Simulation summary

| compound | symmetry | theory | remark | result |
|---|---|---|---|---|
| BFe3O5 | P2/m | r2SCAN+U | - | field gradient Vzz (B) 2.65 ×10²¹ V/m²; field gradient's asymmetry (B) 0.04; quadrupole coupling size (B) 2.60 MHz; highest NQR line (B) 1.30 MHz |
| Mg8Pt6Sc | R-3 | r2SCAN | - | nearest neighbours (Mg–Pt) 2.68 Å; nearest neighbours (Sc–Pt) 2.70 Å |
| CsO4TaTl2 | Imm2 | r2SCAN | - | field gradient Vzz (Ta) -11.6 ×10²¹ V/m²; field gradient's asymmetry (Ta) 0.70; quadrupole coupling size (Ta) 888 MHz; highest NQR line (Ta) 180 MHz |
| C8H7BrO2 | P21 | r2SCAN with spin–orbit coupling | - | valence spin splitting 0.00 meV; conduction spin splitting 0.00 meV |
| In5Rh6Sc | Cmmm | r2SCAN | - | formation energy -0.66 eV/atom |
| gallium bismuthide | Cmcm | r2SCAN+rVV10 | - | resistivity times mean free path along worst axis 9.47 ×10⁻¹⁶ Ω m² |
| At3CsRb2 | P-3m1 | r2SCAN+rVV10 shifted to the HSE06 gap | - | onset of direct absorption at 1 per μm 4.02 eV; theoretical onset above band gap 0.02 eV; onset of direct absorption at 10 per μm 4.86 eV; direct absorption at 589 nm 0.00 per μm; efficiency of an ideal solar cell 0.5 μm thick by direct absorption 0.0 % |
| Ca2GaVO6 | P21/c | r2SCAN | - | bulk modulus 190 GPa |
| potassium neodymium tungstate | C2/m | r2SCAN | - | elastic constant (C11) 149 GPa; elastic constant (C12) 75.6 GPa; elastic constant (C13) 61.2 GPa; elastic constant (C22) 172 GPa; elastic constant (C23) 61.8 GPa; elastic constant (C33) 177 GPa |
| Tb(OH)2Br | P21/m | r2SCAN+rVV10 | - | electron effective mass 0.98 m_e |
| BaIr2GaSn | P4/nmm | r2SCAN | metallic, and in good metals electrons carry most of the heat | bulk over shear modulus 2.80; longitudinal sound speed 3.83 km/s; transverse sound speed 1.88 km/s; mean sound speed 2.11 km/s; Debye temperature 225 K; minimum lattice thermal conductivity 0.54 W/(m K) |
| CsF6K2W | P2_1/c | r2SCAN+U | - | quadrupole coupling size (K) 2.71 MHz; highest NQR line (K) 1.48 MHz; field gradient Vzz (W) -5.68 ×10²¹ V/m²; field gradient's asymmetry (W) 0.48 |